First-principles data

formula & symmetry & system & theory & remark & surface energy per unit area [J/m2] \\
\hline
NaO3 & Imm2 & (010) surface, 16.2 Å film & HSE06 & doubtful: it includes the strain energy of another functional's geometry & 0.5 \\
SrMgAl4 & #191 & (10-10) face, 16.1 Å thick film & r2SCAN & - & 1.1 \\
Hf2Ni2GaBi & #122 & (100) face, 8.5 Å thick film & PET-OMat-S (machine-learned potential) & - & 1.6 \\
ScCuSe2 & #156 & (11-20) face, 11.7 Å thick film & HISS & doubtful: it includes the strain energy of another functional's geometry & 0.6 \\
SrScSn & #129 & (100) face, 9.5 Å thick film & PET-OMAD-S (machine-learned potential) & - & 0.8 \\
Ti4CoCu3 & #107 & (100) face, 10.7 Å thick film & optPBE-vdW & doubtful: it includes the strain energy of another functional's geometry & 1.8 \\
FrCrSe2 & R3m & (11-20) surface, 7.7 Å film & revTPSS & doubtful: it includes the strain energy of another functional's geometry & 0.2 \\
CdSbSe2I & #12 & (110) face, 7.9 Å thick film & r2SCAN & - & 0.2 \\
NiSbAs & #31 & (100) face, 9.3 Å thick film & PBEsol & - & 1.1 \\
V2FePt3 & Cmmm & (010) surface, 5.7 Å film & PET-OMat-S (machine-learned potential) & not the ground state & 2.4 \\
Rh2NiIn3 & #164 & (10-10) face, 11.6 Å thick film & HSE12s & doubtful: it includes the strain energy of another functional's geometry & 1.3 \\
pyrite-type FeTe2 & - & (001) face, 9.3 Å thick film & LDA & - & 1.1 \\